DFT results

crystal & space group & case & functional & remark & result & lab value \\
\hline
GaNaF₄ & Cmcm, orthorhombic & - & PET-MAD-S 1.6 (machine-learned potential) & - & average volume per atom 12.9 Å³/atom & - \\
Ta₂O₅(010) surface & Cmmm, orthorhombic & film thickness 6.5 Å & DFT (PBEsol) & - & theoretical band gap Eg 1.93 eV & bulk Ta2O5 (phase not stated): band gap = 3.9 eV \\
ScVTe10 & Amm2 & sheet, 1 layer & PBE+D3(BJ) & - & spin polarization around the Fermi energy 34.23 %; largest single-site spin moment (m_max) 1.034 μB & - \\
WMoS2Se2 & Cm & sheet, 2 layers & SCAN & doubtful & VBM depth below vacuum 4.62 eV & - \\